Calculated properties

| Crystal | Space group | Method | Calculated VBM–CBM gap [eV] |
|---|---|---|---|
| Ga$_{4}$Co$_{2}$Mn | P4/mmm | DFT-r2SCAN | 0.00 |
| CaBa$_{2}$C$_{6}$O$_{6}$N$_{6}$ | R$\bar{3}$ | DFT-HSE06 | 6.03 |
| AlZr$_{2}$N | P6$_{3}$/mmc | DFT-HSE06 | 0.00 |
| La7Ti4OsO21 | P-3c1 | r2SCAN+U | 1.32 |